DFT results

| formula | case | method | remark | result |
|---|---|---|---|---|
| cyclo[CH2CHCHCHCHCH] adsorbed on Mo/Si-terminated tetragonal MoSi2(110) | - | RPBE//rev-vdW-DF2 | the same calculation in rev-vdW-DF2 missed its lab check | formation energy relative to CH4(g) and H2(g) 7.43 eV |
| SiHCl2 coadsorbed with a pre-existing acetylacetonate adlayer (1.9 acac per nm²) on a Ni/Si-terminated NiSi(111) slab | 1.54 nm² cell, acac: acetylacetonate | r²SCAN+rVV10//rev-vdW-DF2 | the same calculation in rev-vdW-DF2 missed its lab check on clean surfaces | E_form (ref. HCl(g), SiH4(g), H2(g)) -2.67 eV |
| surface-bound CH3C(CH)CH3 on aluminum-terminated Al3Ti(110) | - | RPBE//rev-vdW-DF2 | the same calculation in rev-vdW-DF2 missed its lab check | formation energy relative to CH4(g) and H2(g) 4.30 eV |
| self-trapped holes (a peroxide at charge +2) in amorphous In-Zn oxide (In:Zn = 1:1) | on atoms within a few Å of an O site at the top of the valence band, originally bonded to Zn at 1.95 Å, Zn at 1.97 Å, Zn at 2.00 Å, In at 2.23 Å, Fermi level at the conduction band minimum, against the perfect film | HISS | a learned potential made the glass; not checked against measurements, and a related check on crystals missed; one site in one model | energy of formation for charge state +2 3.90 eV |
| peroxide defect formed by hole self-trapping (charge state +2) in amorphous In-Ga-Zn-O (In:Ga:Zn = 1:1:4) | on atoms within a few Å of an O site at the top of the valence band, originally bonded to Zn at 1.86 Å, Zn at 1.89 Å, In at 1.97 Å, Fermi level at the conduction band minimum, against the perfect film | DD-PBE0 | a learned potential made the glass; not checked against measurements, and a related check on crystals missed; one site in one model | energy of formation for charge state +2 4.85 eV |
| substitutional Cl on the O site in amorphous Ga-Zn-O (Ga:Zn = 1:1) | at an O site originally bonded to Ga at 1.83 Å, Ga at 1.84 Å, Zn at 1.98 Å, Fermi level at the conduction band minimum, against ½Cl2 and ½O2 | HISS | a learned potential made the glass; not checked against measurements; one site in one model | energy of formation for charge state +1 3.53 eV |
| interstitial O in amorphous In-Zn oxide (In:Zn = 1:3) | at a site where it rests at charge 0 as a peroxide ion, with O bonded to Zn at 1.95 Å, In at 2.21 Å, and O bonded to Zn at 1.95 Å, Zn at 2.06 Å, Fermi level at the conduction band minimum, against ½O2 | HISS | a learned potential made the glass; not checked against measurements, and a related check on crystals missed; one site in one model; includes a lasting rearrangement of the glass | energy of formation for charge state -2 -1.19 eV |
| NH2NH(ads) on F-precovered Ir(111) with an F areal density of 7.8 × 10^14 cm⁻² | 1.03 nm² cell | rev-vdW-DF2 | this method missed its lab check on clean surfaces | formation energy relative to NH3(g) and H2(g) -0.86 eV; shift in adsorption energy vs. the clean surface (positive if weaker) -1.21 eV |
| NH2(ads) on Cl-precovered Mo(110) with an Cl areal density of 8.9 × 10^14 cm⁻² | 1.12 nm² cell | rev-vdW-DF2 | this method missed its lab check on clean surfaces | formation energy relative to NH3(g) and H2(g) -0.14 eV; shift in adsorption energy vs. the clean surface (positive if weaker) 1.10 eV |
| fluorine-on-oxygen substitutional defect in amorphous indium-gallium-zinc oxide (In:Ga:Zn molar ratio of 4:2:3) | at an O site originally bonded to Zn at 2.08 Å, In at 2.11 Å, In at 2.18 Å, In at 2.21 Å, Fermi level at the conduction band minimum, against ½F2 and ½O2 | HSE06 (relaxed in HSE06) | a learned potential made the glass; not checked against measurements; one site in one model | energy of formation for charge state +1 -1.08 eV; energy of formation for charge state -1 0.74 eV |
| Hf(CH3NCH2)(N(CH3)2) adsorbed on Si-terminated HfSi(210) (axes b < c < a) | - | optB88-vdW//rev-vdW-DF2 | the same calculation in rev-vdW-DF2 missed its lab check | formation energy relative to Hf(s), CH4(g), NH3(g) and H2(g) 1.43 eV |
| substitutional N on the O site in amorphous In-Zn-O (In:Zn = 2:1) | at an O site originally bonded to In at 2.04 Å, In at 2.05 Å, In at 2.11 Å, Fermi level at the conduction band minimum, against ½N2 and ½O2 | HSE06 (relaxed in HSE06) | a learned potential made the glass; not checked against measurements, and a related check on crystals missed; one site in one model; includes a lasting rearrangement of the glass | energy of formation for charge state +1 5.46 eV |
| surface-bound SiF3 on silicon-terminated CoSi2(111) | - | optB88-vdW//rev-vdW-DF2 | the same calculation in rev-vdW-DF2 missed its lab check | E_form (ref. HF(g), SiH4(g), H2(g)) -4.87 eV |
| interstitial F in amorphous In-Ga-Zn oxide (In:Ga:Zn = 10:1:1) | mean over sites, Fermi level at the conduction band minimum, against ½F2 | HISS | a learned potential made the glass; not checked against measurements | energy of formation for charge state -1 -3.46 eV |
| CH3N adsorbed on the Rh(111) surface | - | RPBE//rev-vdW-DF2 | the same calculation in rev-vdW-DF2 missed its lab check | E_form (ref. CH4(g), NH3(g), H2(g)) 1.15 eV |
| H interstitial near the Al2O3/4H-SiC(0001) interface | 1.2 Å into the amorphous Al2O3 from interface 1, the Si face, (0001), of 4H-SiC against Al2O3, bonded to 1 O at charge +1, bonded to 2 Al at charge -1, Fermi level at the VBM of 4H-SiC, against H2 molecules | r2SCAN | one site in one model; includes a wider rearrangement of the stack; not checked against measurements | formation energy for a defect charge of +1 -1.61 eV |
| F interstitial in amorphous In-Ga-Zn-O (In:Ga:Zn = 2:3:1) | at a site where it rests at charge -1 as a fluoride ion, with F bonded to Zn at 2.10 Å, In at 2.18 Å, In at 2.55 Å, In at 2.63 Å, Fermi level at the conduction band minimum, against ½F2 | HSE06 (relaxed in HSE06) | a learned potential made the glass; not checked against measurements; one site in one model | energy of formation for charge state -1 -3.18 eV |
| Ir(cyclo[C(CHCH3)CHCHCHCH]) adsorbed on Si-terminated IrSi(011) (axes b < a < c) | - | RPBE//rev-vdW-DF2 | the same calculation in rev-vdW-DF2 missed its lab check | formation energy, ΔE_form, using solid Ir, CH4 gas and H2 gas as references 7.65 eV |
| an N vacancy near the interface of SiO2 on Si3N4 | 3.1 Å into the amorphous Si3N4 from interface 1, at a site bonded to 3 Si, Fermi level at the VBM of amorphous Si3N4, against N2 molecules | HISS | one site in one model; a nearby site is lower; a lower state of another sort isn't counted; not checked against measurements | formation energy for a defect charge of -2 12.11 eV |
| F_i defect in amorphous In-Ga oxide, cation ratio In:Ga = 1:5 | at a site where it rests at charge -1 as a fluoride ion, with F bonded to Ga at 1.98 Å, Ga at 2.04 Å, Fermi level at the conduction band minimum, against ½F2 | r2SCAN | a learned potential made the glass; not checked against measurements; one site in one model | energy of formation for charge state -1 -3.19 eV |
| fluorine-on-oxygen substitutional defect in amorphous indium-gallium-zinc oxide (In:Ga:Zn molar ratio of 3:2:1) | at an O site originally bonded to Ga at 1.88 Å, Zn at 2.15 Å, In at 2.17 Å, Ga at 2.25 Å, Fermi level at the conduction band minimum, against ½F2 and ½O2 | HSE06 (relaxed in HSE06) | a learned potential made the glass; not checked against measurements; one site in one model | energy of formation for charge state +1 -0.92 eV; energy of formation for charge state -1 -0.18 eV |
| CH3CH(CH3)NCHCHNC(CH)CH3* on Al/Ni-terminated NiAl(110) | - | optB88-vdW//rev-vdW-DF2 | the same calculation in rev-vdW-DF2 missed its lab check | E_form (ref. CH4(g), NH3(g), H2(g)) 7.33 eV |
| interstitial H near the interface of HfO2/SiO2 on Si0.5Ge0.5(001) strained to Si | 6.7 Å into the Si0.5Ge0.5 from interface 1, the upper (001) face of Si0.5Ge0.5 against SiO2, bonded to 1 Ge + 1 Si at charge +1, bonded to 1 Si at charge -1, Fermi level at the VBM of Si0.5Ge0.5, against H2 molecules | HSE06 | one site in one model; not checked against measurements | formation energy for a defect charge of 0 1.78 eV; formation energy for a defect charge of -1 1.76 eV |
| Cl interstitial in amorphous In-Ga-Zn-O (In:Ga:Zn = 1:3:6) | mean over sites, Fermi level at the conduction band minimum, against ½Cl2 | HISS | a learned potential made the glass; not checked against measurements | energy of formation for charge state -1 -1.68 eV |